Computed values

Cs8ZrMo6O24 (C2/m) by r2SCAN + spin-orbit coupling => r2SCAN gap with the coupling 4.38 eV
KSnH3 (P21/m) by r2SCAN + spin-orbit coupling => r2SCAN gap with the coupling 2.22 eV